First-principles data

At the DFT-HSE06 level, Si$_2$Se in Cmcm shows a computed smallest direct band-gap energy E$_g$,dir of 0.50 eV and a computed band gap including spin-orbit coupling of 0.50 eV.
At the DFT-HSE06 level, ordered Ge$_{0.125}$Si$_{0.875}$ in P-43m shows a computed smallest direct band-gap energy E$_g$,dir of 0.96 eV, a computed band gap including spin-orbit coupling of 0.93 eV, a density ρ of 2.73 g/cm^3 and a formation energy with respect to competing phases of 6 meV per atom.
According to DFT-HSE06, witherite (barium carbonate) in Pnma has a computed smallest direct band-gap energy E$_g$,dir of 6.28 eV, a computed band gap including spin-orbit coupling of 6.28 eV, a density ρ of 4.25 g/cm^3 and a formation energy with respect to competing phases of -400 meV per atom. Experimentally, BaCO3 (Pnma) has a density of 4.3 g/cm³ (synthetic).
At the DFT-HSE06 level, ordered Mg$_{0.75}$Hg$_{0.25}$Te in P-43m shows a computed smallest direct band-gap energy E$_g$,dir of 1.95 eV and a computed band gap including spin-orbit coupling of 1.66 eV.